First-principles data

| Compound | Symmetry | System | Theory | Remark | ΔE_f [eV] |
|---|---|---|---|---|---|
| KHBr₂ | P6₃/mmc | neutral hydrogen-site vacancy, pure-element reservoirs, 32-atom supercell | HSE06 | - | 1.19 |
| Ni3Ag3Sn2 | Pmm2 | neutral Ni vacancy (site 1 of 2), 32-atom cell, from the pure elements | r²SCAN+rVV10 | - | 0.32 |
| KVS2O8 | R-3 | neutral O vacancy (4-fold site), 36-atom cell, from the pure elements | PBEsol | - | 2.61 |
| In2GaAl4As7 | R3m | neutral Ga interstitial, 42-atom cell, from the pure elements | OFR2 | doubtful: it includes the strain energy of another functional's geometry | 2.69 |
| VMo5Ge2 | P-4m2 | neutral V vacancy, 32-atom cell, from the pure elements | LDA | doubtful: it includes the strain energy of another functional's geometry | 2.99 |
| Cs2OsCl4Br2 | I4/mmm | neutral Os vacancy, 36-atom cell, from the pure elements | MACE-MPA-0 (machine-learned potential) | - | 3.37 |
| GaIn₃TeSe₃ | Pmn2₁ | neutral gallium interstitial, pure-element reservoirs, 32-atom supercell | PET-OMat-S+D3(BJ) (machine-learned potential) | - | 0.60 |
| rock-salt ScN | Fm3̄m | neutral scandium-site vacancy, 32-atom supercell, Sc-rich conditions | MACE-MPA-0 (machine-learned potential) | - | 8.49 |
| SrSbAsO₆ | P312 | neutral oxygen-site vacancy, pure-element reservoirs, 27-atom supercell | PBEsol | - | 3.35 |
| ordered AlAs₀.₅Sb₀.₅ | Pmc2₁ | neutral arsenic-site vacancy, pure-element reservoirs, 64-atom supercell | PBEsol | - | 3.53 |
| W₃TaS₅Te₃ | Pm | neutral tellurium-site vacancy (site 1 of 3), pure-element reservoirs, 24-atom supercell | BEEF-vdW | doubtful: it includes the strain energy of another functional's geometry | 1.95 |
| pyrite-type PdN₂ | Pa3̄ | neutral nitrogen interstitial, 48-atom supercell, Pd-rich conditions | r²SCAN+D3(BJ)-ATM | doubtful: it includes the strain energy of another functional's geometry | 2.73 |
| ThCaRb₂Se₄ | P2/m | neutral thorium interstitial, pure-element reservoirs, 32-atom supercell | PBEsol | - | 2.94 |
| ordered GaP₀.₆₂₅Sb₀.₃₇₅ | R3 | neutral phosphorus interstitial, pure-element reservoirs, 32-atom supercell | r2SCAN | - | 2.26 |
| Mo₅Sc | Cmmm | neutral antisite scandium on the molybdenum sublattice (next to 6 Mo and 2 Sc), 36-atom supercell, Sc-rich conditions | PBEsol | - | 0.72 |
| Li₄NaNBr₂ | R3̄m | neutral lithium-site vacancy (6-fold site), pure-element reservoirs, 32-atom supercell | LDA | doubtful: it includes the strain energy of another functional's geometry | 1.50 |
| Sr4Cu3Ga | Pmm2 | neutral Sr vacancy (next to 7 Cu and 6 Sr), 32-atom cell, from the pure elements | HSE06 | doubtful: it includes the strain energy of another functional's geometry | 1.41 |
| Ga₃RuSr₂ | P6₃/mmc | neutral ruthenium-site vacancy, pure-element reservoirs, 36-atom supercell | optPBE-vdW | doubtful: it includes the strain energy of another functional's geometry | 1.53 |
| AuCa | Cmcm | neutral calcium-site vacancy, 24-atom supercell, Au-rich conditions | PET-OMat-S (machine-learned potential) | - | 0.49 |
| AlIn₆P₆Sb | R3m | neutral phosphorus-site vacancy (site 4 of 6), pure-element reservoirs, 42-atom supercell | r2SCAN | doubtful | 3.11 |
| Ge7Si2C3 | Cm | neutral Si-on-Ge antisite (site 4 of 7), 36-atom cell, from the pure elements | r2SCAN | - | -0.56 |
| Mo2C | Pnnm | neutral O interstitial, 24-atom cell, Mo-rich | HSE06 | doubtful: it includes the strain energy of another functional's geometry | -0.21 |
| SnPb₃S₄ | P2₁/m | neutral sulfur-site vacancy (next to 5 Pb and 1 Sn), pure-element reservoirs, 32-atom supercell | r2SCAN | - | 2.30 |
| La₈As₃PS₄ | R3̄m | neutral interstitial hydrogen atom, pure-element reservoirs, 32-atom supercell | r2SCAN | - | 0.20 |